First-principles data

| Crystal | Space group | System | Method | Result |
|---|---|---|---|---|
| Li7Mg | P-6m2 | - | PBE | DOS near EF (about ±0.2 eV) 0.489 states/eV per atom |
| Ag₂Cu₃NiSn₂ | Pm | [010] axis strained by -4.5%, remaining dimensions unchanged | PBE | DOS near EF (about ±0.2 eV) 0.393 states/eV per atom; total energy per atom referenced to zero strain 18.64 meV atom⁻¹; uniaxial stress (tension positive) -8.688 GPa |